DFT results

* CeC3O6H3 (space group #160), neutral C vacancy, 26 atoms/cell: HSE06 total magnetization of the cell 0.000 μ_B, largest atomic spin magnetic moment 0.000 μ_B